Crystal  Space group  Case  Theory  Remark  Result
rocksalt cesium iodide  -  neutral Cs-site vacancy (V(Cs)), cell size N_atoms = 32  r²SCAN  -  net spin moment of the cell 1 μB; largest spin moment on one atom 0.082 μB
HfSiC2  R3m  In substituting for Si, 1 in 7  GGA-PBE  doubtful  net spin moment of the cell 0.285 μB; largest spin moment on one atom 0.022 μB
scandium bismuth aluminum oxide ScBi2AlO6  R-3  Pb-for-Bi substitution (Pb(Bi)), site fraction 1/8  mBJ  -  net spin moment of the cell 1 μB; largest spin moment on one atom 0.211 μB
cadmium titanium tin oxide Cd2TiSnO6  R3  neutral Cd-site vacancy (V(Cd)) (site 1 of 2), cell size N_atoms = 40  r²SCAN  -  net spin moment of the cell 2 μB; largest spin moment on one atom 0.367 μB
AlBNP  P3m1  Ge-for-Al substitution (Ge(Al)), site fraction 1/9  LDA  doubtful  net spin moment of the cell 0.000 μB; largest spin moment on one atom 0.000 μB
Mg4TiSiO8  P3m1  F-for-O substitution (F(O)) (site 1 of 4), 4.17% F substitution  PBEsol+U  -  net spin moment of the cell 0.938 μB; largest spin moment on one atom 0.798 μB
In3P2Sb  P3m1  Sn-for-Sb substitution (Sn(Sb)), site fraction 1/4  WC  doubtful  net spin moment of the cell 0.403 μB; largest spin moment on one atom 0.049 μB
PbCl2  Fm-3m  neutral Cu interstitial, 24-atom cell  GGA-PBE  -  net spin moment of the cell 0.999 μB; largest spin moment on one atom 0.380 μB
ordered WS1.5Te0.5  P-3m1  In-for-W substitution (In(W)) (next to 6 S), 25% In substitution  LDA  doubtful  net spin moment of the cell 0.015 μB; largest spin moment on one atom 0.005 μB
LaScSi2O7  C2  N-for-O substitution (N(O)) (site 3 of 4), 14.3% N substitution  AM05  -  net spin moment of the cell 1 μB; largest spin moment on one atom 0.505 μB
CuBi2LaSe5  P3m1  Cl substituting for Se (site 5 of 5), 1 in 20  HSEsol  doubtful  net spin moment of the cell 0.000 μB; largest spin moment on one atom 0.000 μB
In4Ga3PAs6  R3m  Pb substituting for In (site 1 of 4), 8.33% Pb  GGA-PBE  doubtful  net spin moment of the cell 0.374 μB; largest spin moment on one atom 0.041 μB
manganese metagermanate  R3c  neutral O self-interstitial (O(i)), cell size N_atoms = 40  LDA  -  net spin moment of the cell 0.070 μB; largest spin moment on one atom 4.716 μB
HgCd2S2Se  P3m1  Cu-for-Cd substitution (Cu(Cd)) (next to 1 S and 3 Se), site fraction 1/8  GGA-PBE  doubtful: the moment doesn't fit the electron count, so bands are partly filled on this k-mesh  net spin moment of the cell 0.521 μB; largest spin moment on one atom 0.156 μB
epsilon-FeSi  P213  neutral Si-on-Fe antisite, 32-atom cell  LAK  doubtful: the moment doesn't fit the electron count, so bands are partly filled on this k-mesh  net spin moment of the cell 10.6 μB; largest spin moment on one atom 1.579 μB
In2AlAs2Sb  P3m1  Ge-for-Sb substitution (Ge(Sb)), site fraction 1/4  GGA-PBE  doubtful: the moment doesn't fit the electron count, so bands are partly filled on this k-mesh  net spin moment of the cell 0.625 μB; largest spin moment on one atom 0.163 μB
KAlGeO4  P31c  vanadium-for-Ge substitution, site fraction 1/6  LDA  -  net spin moment of the cell 1 μB; largest spin moment on one atom 0.958 μB
scandium gallium aluminum nitride Sc3Ga2AlN6  Cm  neutral Sc-site vacancy (V(Sc)) (site 1 of 3), cell size N_atoms = 36  GGA-PBE  -  net spin moment of the cell 3 μB; largest spin moment on one atom 0.579 μB
Ga2Al4PAs5  P3m1  neutral Ga on the As site (Ga(As)) (site 4 of 5), cell size N_atoms = 36  GGA-PBEsol  doubtful  net spin moment of the cell 0.121 μB; largest spin moment on one atom 0.017 μB
indium(III) nitride  -  C-for-N substitution (C(N)), 25% C substitution  revPBE  doubtful  net spin moment of the cell 0.331 μB; largest spin moment on one atom 0.095 μB
FeIrAl2 intermetallic  Fm-3m  Zn-for-Al substitution (Zn(Al)), 6.25% Zn substitution  GGA-PBEsol  -  net spin moment of the cell 3.688 μB; largest spin moment on one atom 0.632 μB
aluminum oxide Al6O  R-3m  N-for-O substitution (N(O)), site fraction 1/4  r²SCAN  doubtful  net spin moment of the cell 0.173 μB; largest spin moment on one atom 0.026 μB
ordered Sn0.5Si0.5O2  C2221  Cl-for-O substitution (Cl(O)) (site 2 of 2), 12.5% Cl substitution  GGA-PBEsol  -  net spin moment of the cell 1 μB
ordered Hf0.5Ti0.5O2  Pmc21  Ta-for-Hf substitution (Ta(Hf)), site fraction 1/4  GGA-PBEsol  doubtful: the moment doesn't fit the electron count, so bands are partly filled on this k-mesh  net spin moment of the cell 0.777 μB; largest spin moment on one atom 0.192 μB